Task: estimate the r²SCAN+rVV10 result for a wurtzite-phase Al0.67Sc0.33N(0001) layer between two molybdenum (110) contacts held at the same potential (8 cation planes thick, ordered alloy with zigzag chains of the rarer cation, bcc Mo strained to fit the film, single domain, with Ti in place of the metal of the electrode's first plane at its top interface, polarized toward the top interface, at the interface that the polarization points toward) (remark: not checked against measurements; an interface reacted).
Answer: areal density of contacts from the film's Al to the electrode's Ti 21.7 per nm², shortest length of contacts from the film's Al to the electrode's Ti 2.70 Å, mean length of contacts from the film's Al to the electrode's Ti 2.93 Å, areal density of contacts from the film's Sc to the electrode's Ti 15.7 per nm², shortest length of contacts from the film's Sc to the electrode's Ti 2.86 Å and mean length of contacts from the film's Sc to the electrode's Ti 3.41 Å